Simulation summary

Compound; Symmetry; Theory; Volume [Å³ per atom]
spinel ZnGa2O4; Fd-3m; PET-OMAD-S (machine-learned potential); 10.4